Formula; Case; Theory; Remark; Energy above the wurtzite phase [meV per formula unit]
zinc-blende-type GaN alloyed with Li and Ta at cation fractions of 8.33% and 8.33%, respectively; stress-free, one quasi-random Ga40Li4Ta4N48 cell; HSE06 on r2SCAN+rVV10 geometries; not checked against measurements; -14.2
zinc-blende-type Al0.67Sc0.33N alloyed with Zn and Si at cation fractions of 8.33% and 8.33%, respectively; stress-free, one quasi-random Al24Sc16Si4Zn4N48 cell; r2SCAN+rVV10; not checked against measurements; 73.5
planar-constrained hexagonal h-AlN with 4.17% of the cations replaced by In and 4.17% by Y; stress-free, one quasi-random Al44In2Y2N48 cell; GGA-PBEsol; not checked against measurements; 202.3
(Mg, Hf)-codoped AlN in the rocksalt structure (25% and 25% of cation sites, respectively); stress-free, one quasi-random Al24Mg12Hf12N48 cell; r²SCAN; the same calculation in r2SCAN+rVV10 missed its lab check; 3.2
(Li, V)-codoped AlN in the rocksalt structure (8.33% and 8.33% of cation sites, respectively); stress-free, one quasi-random Al40Li4V4N48 cell; DFT-LDA; "the same calculation in r2SCAN+rVV10 missed its lab check; a structure has almost no gap, so the k-mesh may be too coarse"; 2.3
zinc-blende-type AlN alloyed with Be and Zr at cation fractions of 8.33% and 8.33%, respectively; stress-free, one quasi-random Al40Be4Zr4N48 cell; r²SCAN; not checked against measurements; 45.3
layered hexagonal (held flat) Zn0.67Mg0.33O with Al on 12.5% of the cation sites and compensating vacancies on 6.25% of the cation sites; stress-free, one quasi-random Zn23Mg16Al6O48 cell; r2SCAN+rVV10; not checked against measurements; -2.0
(Hf, C)-codoped zb-Al0.67Sc0.33N (Hf on 8.33% of cation sites, C on 8.33% of anion sites); stress-free, one quasi-random Al28Sc16Hf4C4N44 cell; GGA-PBEsol; not checked against measurements; 143.6
rock salt AlN with B on 4.17% of the cation sites and La on 4.17% of the cation sites; stress-free, one quasi-random Al44B2La2N48 cell; r²SCAN; the same calculation in r2SCAN+rVV10 missed its lab check; 455.1
(Zn, Sn)-codoped AlN in the rocksalt structure (4.17% and 4.17% of cation sites, respectively); stress-free, one quasi-random Al44Zn2Sn2N48 cell; GGA-PBEsol; the same calculation in r2SCAN+rVV10 missed its lab check; 274.6
planar-constrained hexagonal h-AlN with 8.33% of the cations replaced by Be and 8.33% by Ge; stress-free, one quasi-random Al40Be4Ge4N48 cell; r²SCAN; not checked against measurements; 266.3
zinc blende AlN with Be on 4.17% of the cation sites and Zr on 4.17% of the cation sites; stress-free, one quasi-random Al44Be2Zr2N48 cell; GGA-PBEsol; not checked against measurements; 58.3
rock salt AlN with Ga on 8.33% of the cation sites and Lu on 8.33% of the cation sites; stress-free, one quasi-random Al40Ga4Lu4N48 cell; r2SCAN+rVV10; this method missed its lab check; 355.9
Dy-substituted AlN in the rocksalt structure (Dy cation-site fraction 25%); stress-free, one quasi-random Al36Dy12N48 cell; r²SCAN; the same calculation in r2SCAN+rVV10 missed its lab check; 403.8
zinc-blende-type GaN alloyed with Be and Si at cation fractions of 4.17% and 4.17%, respectively; stress-free, one quasi-random Ga44Be2Si2N48 cell; r²SCAN; not checked against measurements; 17.7
zinc-blende-type AlN alloyed with Zn and Sn at cation fractions of 12.5% and 12.5%, respectively; stress-free, one quasi-random Al36Zn6Sn6N48 cell; r2SCAN+rVV10; not checked against measurements; -0.4